Simulation summary

[LAK on r²SCAN geometries] amorphous indium gallium zinc oxide with an atomic ratio of In:Ga:Zn = 1:1:4, O atom (bonded to 1 In and 2 Zn; 3.53 Å from the defect) at an O vacancy (charge +2; the missing O was bonded to 1 In and 2 Zn; nearest metals Zn at 1.9 Å, Zn at 2.2 Å, Zn at 2.6 Å, In at 3.0 Å and In at 3.4 Å) (remark: such values missed their lab check; a learned potential made the glass): C_Q(¹⁷O) = 4.36 MHz
[r2SCAN meta-GGA] amorphous indium gallium zinc oxide with an atomic ratio of In:Ga:Zn = 3:1:2, O atom (bonded to 3 In and 1 Ga; 3.23 Å from the defect) at an O vacancy holding one H (charge -1; as H on metal; the missing O was bonded to 1 In and 2 Zn; nearest metals Zn at 1.8 Å, In at 1.9 Å, Zn at 1.9 Å, In at 3.1 Å and Ga at 3.5 Å) (remark: such values missed their lab check; a learned potential made the glass; it may ionize in a larger cell; metals trap two of the electrons, and in HSE06 such forms are almost never as stable as charge +1): C_Q(¹⁷O) = -2.05 MHz, EFG asymmetry parameter η = 0.77
[HSE06 on r²SCAN geometries] amorphous In-Ga-Zn oxide (In:Ga:Zn = 1:1:2), O atom (bonded to 1 In, 1 Ga and 2 Zn; 3.05 Å from the defect) at an O vacancy holding one H (charge -1; as H on metal; the missing O was bonded to 1 In, 1 Ga and 2 Zn; nearest metals In at 2.0 Å, Zn at 2.0 Å, Zn at 2.1 Å, Ga at 2.2 Å and Zn at 3.4 Å) (remark: such values missed their lab check; a learned potential made the glass; metals trap two of the electrons, and in HSE06 such forms are almost never as stable as charge +1): C_Q(¹⁷O) = -1.43 MHz
[r2SCAN meta-GGA] amorphous indium gallium zinc oxide with an atomic ratio of In:Ga:Zn = 4:1:1, O atom (bonded to 4 In at 2.10 to 2.25 Å), quenched sample no. 7, free of defects (remark: such values missed their lab check; a learned potential made the glass): C_Q(¹⁷O) = -2.24 MHz, EFG asymmetry parameter η = 0.83
[r2SCAN meta-GGA] amorphous In-Ga-Zn oxide (In:Ga:Zn = 1:3:2), O atom (bonded to 1 In and 2 Ga; 3.67 Å from the defect) at an O vacancy (charge 0; the missing O was bonded to 1 In and 2 Ga; nearest metals Ga at 1.6 Å, Ga at 1.8 Å, In at 2.5 Å, Ga at 3.0 Å and Zn at 3.2 Å) (remark: such values missed their lab check; a learned potential made the glass): C_Q(¹⁷O) = 4.84 MHz, EFG asymmetry parameter η = 0.26
[HSE06 on r²SCAN geometries] amorphous ternary oxide containing gallium and zinc in a mole ratio of 2 to 1, O atom (bonded to 3 Ga; 2.86 Å from the defect) at an O vacancy with one H 2.6 Å away (charge -1; as H on metal; the missing O was bonded to 3 Ga; the metals nearest to the vacant site are Ga at 1.4 Å, Ga at 1.6 Å, Ga at 2.2 Å, Ga at 3.4 Å and Zn at 3.4 Å) (remark: such values missed their lab check; a learned potential made the glass; metals trap two of the electrons): C_Q(¹⁷O) = 5.71 MHz
[r2SCAN meta-GGA] amorphous ternary oxide containing gallium and zinc in a mole ratio of 1 to 1, O atom (bonded to 2 Ga and 1 Zn; 3.34 Å from the defect) at interstitial H (charge -1; as a hydroxyl; nearest metals Zn at 2.4 Å, Ga at 2.5 Å, Ga at 2.6 Å, Zn at 2.7 Å and Ga at 3.0 Å) (remark: such values missed their lab check; a learned potential made the glass; metals trap two of the electrons; includes a lasting rearrangement of the glass): C_Q(¹⁷O) = 4.45 MHz, EFG asymmetry parameter η = 0.37
[HSE06 on r²SCAN geometries] amorphous indium gallium zinc oxide with an atomic ratio of In:Ga:Zn = 1:2:1, O atom (bonded to 1 In, 2 Ga and 1 Zn; 3.84 Å from the defect) at an O vacancy (charge +2; the missing O was bonded to 1 In and 2 Zn; nearest metals Zn at 2.0 Å, In at 2.0 Å, Zn at 2.1 Å, Ga at 3.5 Å and In at 3.7 Å) (remark: such values missed their lab check; a learned potential made the glass; includes a lasting rearrangement of the glass): C_Q(¹⁷O) = -2.91 MHz